crystal; system; theory; remark; result
gas-phase reaction MoOF4 + Si(OH)3(Si(OH)3) → MoO(Si(OH)3)F3 + SiF(OH)3; "second reactant: a molecular model of an oxygen vacancy, which is an Si-Si bond; surface modeled: silica"; transition-state theory with Eckart tunneling on PW6B95-D3(BJ)//ωB97X-D3(BJ) (ωB97X-V for some structures); "not checked against measurements; another of the model's groups binds in the highest saddle, which may lie too low"; "log₁₀[k∞(100 °C)/(cm³ molec⁻¹ s⁻¹)] -23.8; log₁₀[k∞(200 °C)/(cm³ molec⁻¹ s⁻¹)] -22.2; log₁₀[k∞(300 °C)/(cm³ molec⁻¹ s⁻¹)] -21.2; log₁₀[k∞(400 °C)/(cm³ molec⁻¹ s⁻¹)] -20.4"
the gas-phase ligand exchange MoOF4 + Si2H6 → MoH(O)F3 + SiH3SiH2F; -; transition-state theory with Eckart tunneling on PBE0-D3(BJ)//ωB97X-D3(BJ) (ωB97X-V for some structures); not checked against measurements; "log₁₀[k∞(100 °C)/(cm³ molec⁻¹ s⁻¹)] -25.3; log₁₀[k∞(200 °C)/(cm³ molec⁻¹ s⁻¹)] -22.9; log₁₀[k∞(300 °C)/(cm³ molec⁻¹ s⁻¹)] -21.3; log₁₀[k∞(400 °C)/(cm³ molec⁻¹ s⁻¹)] -20.2"
the gas-phase oxidative addition RhCl(PF3) + CH3CH2I → Rh(C2H5)ClI(PF3); -; transition-state theory with Eckart tunneling on PW6B95-D3(BJ)//ωB97X-D3(BJ); "the same calculation in ωB97M-V missed its lab check on rates; needs a change of spin, so may be far slower; overstated, as the saddle lies below the reactants; may be far slower at low pressure; backside and radical paths weren't searched"; "log10 of the singlet-channel high-pressure limiting rate coefficient in cm³ molecule⁻¹ s⁻¹ at 100 °C -9.7; log10 of the singlet-channel high-pressure limiting rate coefficient in cm³ molecule⁻¹ s⁻¹ at 200 °C -10.2; log10 of the singlet-channel high-pressure limiting rate coefficient in cm³ molecule⁻¹ s⁻¹ at 300 °C -11.1; log10 of the singlet-channel high-pressure limiting rate coefficient in cm³ molecule⁻¹ s⁻¹ at 400 °C -11.8"
the gas-phase oxidative addition RhH(CO)3 + H2 → RhH3(CO)3; -; transition-state theory with Eckart tunneling on CCSD(T)//ωB97X-D3(BJ); "the same calculation in ωB97M-V missed its lab check on rates; a lower saddle may exist; overstated, as the saddle lies below the reactants; may be far slower at low pressure; its basis overbinds saddles with such heavy atoms, so the barrier is probably too low"; "log₁₀[k∞(100 °C)/(cm³ molec⁻¹ s⁻¹)] -12.7; log₁₀[k∞(200 °C)/(cm³ molec⁻¹ s⁻¹)] -12.6; log₁₀[k∞(300 °C)/(cm³ molec⁻¹ s⁻¹)] -12.5; log₁₀[k∞(400 °C)/(cm³ molec⁻¹ s⁻¹)] -12.4"
the gas-phase oxidative addition Ru(tmm)(CO)2 + NH3 → RuH(NH2)(tmm)(CO)2; tmm: trimethylenemethane; transition-state theory with Eckart tunneling on CCSD(T)//ωB97X-D3(BJ); "the same calculation in ωB97M-V missed its lab check on rates; may be far slower at low pressure; the pair may be trapped as a complex; its basis overbinds saddles with such heavy atoms, so the barrier is probably too low"; "log₁₀[k∞(100 °C)/(cm³ molec⁻¹ s⁻¹)] -25.4; log₁₀[k∞(200 °C)/(cm³ molec⁻¹ s⁻¹)] -22.9; log₁₀[k∞(300 °C)/(cm³ molec⁻¹ s⁻¹)] -21.2; log₁₀[k∞(400 °C)/(cm³ molec⁻¹ s⁻¹)] -20.0"
gas-phase protolysis Ir(MeCp)(cod) + CH3OH → Ir(CH3O)(cod) + MeCpH; MeCpH: 1-methylcyclopentadiene, cod: 1,5-cyclooctadiene; transition-state theory with Eckart tunneling on r2SCAN-D4//ωB97X-D3(BJ); "the same calculation in ωB97M-V missed its lab check on rates; part of the path wasn't followed, so the barrier may be higher"; "log₁₀[k∞(100 °C)/(cm³ molec⁻¹ s⁻¹)] -31.1; log₁₀[k∞(200 °C)/(cm³ molec⁻¹ s⁻¹)] -26.1; log₁₀[k∞(300 °C)/(cm³ molec⁻¹ s⁻¹)] -22.9; log₁₀[k∞(400 °C)/(cm³ molec⁻¹ s⁻¹)] -21.0"
abstraction reaction MoCl₄ + H → MoCl₃ + HCl in the gas phase; -; transition-state theory with Eckart tunneling on ωB97M-V//ωB97X-D3(BJ); "not checked against measurements; overstated, as the saddle lies below the reactants"; "log₁₀[k∞(100 °C)/(cm³ molec⁻¹ s⁻¹)] -9.8; log₁₀[k∞(200 °C)/(cm³ molec⁻¹ s⁻¹)] -10.0; log₁₀[k∞(300 °C)/(cm³ molec⁻¹ s⁻¹)] -10.0; log₁₀[k∞(400 °C)/(cm³ molec⁻¹ s⁻¹)] -10.1"
bimolecular gas-phase addition step CH₃OH + MoO₂Br₂ → MoO(CH₃O)(OH)Br₂; -; transition-state theory with Eckart tunneling on r2SCAN-D4//ωB97X-D3(BJ); "not checked against measurements; may be far slower at low pressure"; "log₁₀[k∞(100 °C)/(cm³ molec⁻¹ s⁻¹)] -21.1; log₁₀[k∞(200 °C)/(cm³ molec⁻¹ s⁻¹)] -19.8; log₁₀[k∞(300 °C)/(cm³ molec⁻¹ s⁻¹)] -18.9; log₁₀[k∞(400 °C)/(cm³ molec⁻¹ s⁻¹)] -18.2"
gas-phase reaction Ru(cyclo[CHCHCHCHN])(EtCp) + Si(OH)(NH2)3 → Ru(OSi(NH2)3)(EtCp) + cyclo[CHCHCHCHNH]; "second reactant: a molecular model of a silanol on nitride; surface modeled: silicon nitride"; transition-state theory with Eckart tunneling on PW6B95-D3(BJ)//ωB97X-D3(BJ); "not checked against measurements; another of the model's groups binds in the highest saddle, which may lie too low; part of the path wasn't followed, so the barrier may be higher"; "log₁₀[k∞(100 °C)/(cm³ molec⁻¹ s⁻¹)] -27.8; log₁₀[k∞(200 °C)/(cm³ molec⁻¹ s⁻¹)] -25.4; log₁₀[k∞(300 °C)/(cm³ molec⁻¹ s⁻¹)] -23.9; log₁₀[k∞(400 °C)/(cm³ molec⁻¹ s⁻¹)] -22.7"
gas-phase reaction of NbCl₅ with (CH₃)₃CNH₂ to form Nb((CH₃)₃CNH)Cl₄ by proton transfer and HCl elimination; -; transition-state theory with Eckart tunneling on PBE0-D3(BJ)//ωB97X-D3(BJ); the same calculation in ωB97M-V missed its lab check on rates; "log₁₀[k∞(100 °C)/(cm³ molec⁻¹ s⁻¹)] -19.0; log₁₀[k∞(200 °C)/(cm³ molec⁻¹ s⁻¹)] -18.2; log₁₀[k∞(300 °C)/(cm³ molec⁻¹ s⁻¹)] -17.6; log₁₀[k∞(400 °C)/(cm³ molec⁻¹ s⁻¹)] -17.2"
bimolecular gas-phase exchange Ti(CH₃)Cl₃ + Si₂H₆ → TiH(CH₃)Cl₂ + SiH₃SiH₂Cl; -; transition-state theory with Eckart tunneling on ωB97M-V//ωB97X-D3(BJ); not checked against measurements; "log₁₀[k∞(100 °C)/(cm³ molec⁻¹ s⁻¹)] -30.9; log₁₀[k∞(200 °C)/(cm³ molec⁻¹ s⁻¹)] -27.4; log₁₀[k∞(300 °C)/(cm³ molec⁻¹ s⁻¹)] -25.2; log₁₀[k∞(400 °C)/(cm³ molec⁻¹ s⁻¹)] -23.6"
the gas-phase reaction NH3 + Si(OH)3(Si(OH)3) → SiH(OH)3 + Si(OH)3(NH2); "second reactant: a molecular model of an oxygen vacancy, which is an Si-Si bond; surface modeled: silica"; transition-state theory with Eckart tunneling on PW6B95-D3(BJ)//ωB97X-D3(BJ); "not checked against measurements; another of the model's groups binds in the highest saddle, which may lie too low; one step's saddle wasn't found in DFT"; "log₁₀[k∞(100 °C)/(cm³ molec⁻¹ s⁻¹)] -26.3; log₁₀[k∞(200 °C)/(cm³ molec⁻¹ s⁻¹)] -23.8; log₁₀[k∞(300 °C)/(cm³ molec⁻¹ s⁻¹)] -22.1; log₁₀[k∞(400 °C)/(cm³ molec⁻¹ s⁻¹)] -21.0"
gas-phase reaction HCl + SiH3OSiOSiH3 → SiHCl(OSiH3)2; "second reactant: a molecular model of a twofold Si, which is a silylene; surface modeled: silica"; transition-state theory with Eckart tunneling on PW6B95-D3(BJ)//ωB97X-D3(BJ); not checked against measurements; "log₁₀[k∞(100 °C)/(cm³ molec⁻¹ s⁻¹)] -19.1; log₁₀[k∞(200 °C)/(cm³ molec⁻¹ s⁻¹)] -17.9; log₁₀[k∞(300 °C)/(cm³ molec⁻¹ s⁻¹)] -17.0; log₁₀[k∞(400 °C)/(cm³ molec⁻¹ s⁻¹)] -16.4"
gas-phase abstraction Ir(MeCp)(chd) + H → Ir(cyclo[CH2CHCHCHCHCH])(MeCp) + H2; chd: 1,3-cyclohexadiene; transition-state theory with Eckart tunneling on PBE0-D3(BJ)//ωB97X-D3(BJ); not checked against measurements; "log₁₀[k∞(100 °C)/(cm³ molec⁻¹ s⁻¹)] -11.6; log₁₀[k∞(200 °C)/(cm³ molec⁻¹ s⁻¹)] -11.5; log₁₀[k∞(300 °C)/(cm³ molec⁻¹ s⁻¹)] -11.3; log₁₀[k∞(400 °C)/(cm³ molec⁻¹ s⁻¹)] -11.2"
gas-phase protolysis Pt(acac)2 + HI → Pt(acac)I + Hacac; Hacac: acetylacetone (enol), acac: acetylacetonate; transition-state theory with Eckart tunneling on r2SCAN-D4//ωB97X-D3(BJ); the same calculation in ωB97M-V missed its lab check on rates; "log₁₀[k∞(100 °C)/(cm³ molec⁻¹ s⁻¹)] -26.7; log₁₀[k∞(200 °C)/(cm³ molec⁻¹ s⁻¹)] -23.9; log₁₀[k∞(300 °C)/(cm³ molec⁻¹ s⁻¹)] -22.0; log₁₀[k∞(400 °C)/(cm³ molec⁻¹ s⁻¹)] -20.6"
gas-phase silylation Nb((CH3)3CN)(N(CH3)2)3 + SiH4 → Nb((CH3)3CN)(N(CH3)2)2(SiH3) + HN(CH3)2; -; transition-state theory with Eckart tunneling on r2SCAN-D4//ωB97X-D3(BJ); not checked against measurements; "log₁₀[k∞(100 °C)/(cm³ molec⁻¹ s⁻¹)] -27.1; log₁₀[k∞(200 °C)/(cm³ molec⁻¹ s⁻¹)] -24.0; log₁₀[k∞(300 °C)/(cm³ molec⁻¹ s⁻¹)] -21.9; log₁₀[k∞(400 °C)/(cm³ molec⁻¹ s⁻¹)] -20.4"